Relaxed structures from a DFT study of the gas-phase abstraction Ti(CH3)Cl3 + CH3 → Ti(CH3)Cl2 + CH3Cl

They can include metastable forms and fragments. Learned potentials proposed many of the starting structures.

The reactants' complex (2 C, 3 Cl, 6 H and 1 Ti atoms, doublet), relaxed in ωB97X-D3(BJ):
12
pbc="F F F"
Ti -0.109 -0.066 -0.268
C -0.825 -0.512 -2.109
H -1.832 -0.076 -2.199
H -0.862 -1.609 -2.204
H -0.142 -0.077 -2.856
Cl -0.161 2.117 -0.406
Cl -1.654 -1.047 0.932
Cl 1.839 -1.051 -0.426
C 0.907 0.562 2.309
H 1.781 1.114 1.955
H 1.03 -0.474 2.632
H 0.028 1.119 2.641
